DFT results

amorphous Al51Ti38Sr11 oxide / r²SCAN (remark: a learned potential made the glass) / low-frequency dielectric constant: 13.4
amorphous In49Sn39Si12 oxide / r²SCAN (remark: a learned potential made the glass) / low-frequency dielectric constant: 13.1
glassy Al16.9Ba10.7Si9.3La7.6O34.4N21.1 / r²SCAN (remark: a learned potential made the glass) / low-frequency dielectric constant: 14.0
glassy Hf30.3Ti3O66.7 / r²SCAN (remark: a learned potential made the glass) / low-frequency dielectric constant: 18.4
glassy Ta16.7Hf9.6Si2.8Al1.9O69.1 / r²SCAN (remark: a learned potential made the glass) / low-frequency dielectric constant: 15.2
glassy Ta19.5Hf10.5O69.9 / r²SCAN (remark: a learned potential made the glass) / low-frequency dielectric constant: 17.1
glassy Sr18.5Al14.1Hf11.4O43.1N12.9 / r²SCAN (remark: a learned potential made the glass) / low-frequency dielectric constant: 12.8
glassy IGTO (Sn:In:Ga = 38:35:27) / r²SCAN (remark: a learned potential made the glass) / low-frequency dielectric constant: 15.4
glassy Si18B10.4Al10O51.8N9.9 / r²SCAN (remark: a learned potential made the glass) / low-frequency dielectric constant: 5.44
amorphous Hf50Si41La9 oxide / r²SCAN (remark: a learned potential made the glass) / low-frequency dielectric constant: 11.6
glassy gallium-germanium-selenium-sulfur (8 at.% Ga, 45 at.% Ge, 28 at.% Se and 19 at.% S) / r²SCAN (remark: a learned potential made the glass) / low-frequency dielectric constant: 18.7
glassy Si22.4Ge8.6P2O67 / r²SCAN (remark: a learned potential made the glass) / low-frequency dielectric constant: 4.34
glassy Hf20.8Sc15.1O64.2 / r²SCAN (remark: a learned potential made the glass) / low-frequency dielectric constant: 19.2
amorphous Si46N28B15C11 at 2.865 g/cm³ / r²SCAN (remark: a learned potential made the glass) / low-frequency dielectric constant: 13.2
glassy In19.8Sn11.4Zr5.5O63.4 / r²SCAN (remark: a learned potential made the glass) / low-frequency dielectric constant: 17.1
glassy Si30.5Zr6.2O43N20.3 / r²SCAN (remark: a learned potential made the glass) / low-frequency dielectric constant: 7.05
amorphous Ta50Zr26La24 oxide / r²SCAN (remark: a learned potential made the glass) / low-frequency dielectric constant: 21.5
glassy In26.3Hf8.3Zn4.7O60.7 / r²SCAN (remark: a learned potential made the glass) / low-frequency dielectric constant: 18.0
glassy Sn27.3Mg6.8Ga1.8O64.1 / r²SCAN (remark: a learned potential made the glass) / low-frequency dielectric constant: 14.4
glassy IGZO (In:Ga:Zn = 76:14:10) / r²SCAN (remark: a learned potential made the glass) / low-frequency dielectric constant: 15.3
glassy Hf28.7Al4.4Zr3.3O50.3N13.4 / r²SCAN (remark: a learned potential made the glass) / low-frequency dielectric constant: 22.4
glassy Si25.4Al6.1Sr4.3O64.2 / r²SCAN (remark: a learned potential made the glass) / low-frequency dielectric constant: 5.62
amorphous Al73La19Si8 oxynitride with 50% N / r²SCAN (remark: a learned potential made the glass) / low-frequency dielectric constant: 12.8
glassy Al23.6Si17.1O38.5N20.7 / r²SCAN (remark: a learned potential made the glass) / low-frequency dielectric constant: 8.18